Simulation summary

## BiSbSeS2 (R3m, No. 160)
HSE06+D3(BJ)-ATM results
remark: doubtful: it includes the strain energy of another functional's geometry
energy of mixing from BiSbS3 and BiSbSe3 in the R3m structure: -13.07 meV/atom

## BiSbSe2S (R3m, No. 160)
DFT-LDA results
remark: doubtful: it includes the strain energy of another functional's geometry
energy of mixing from BiSbS3 and BiSbSe3 in the R3m structure: 14.28 meV/atom